HfRh6Ge4 (P-6m2) by DFT-r2SCAN → heat of formation -0.64 eV atom⁻¹
NaCaYCdF8 (I-4m2) by r2SCAN + SOC → r2SCAN band gap with spin-orbit coupling 6.04 eV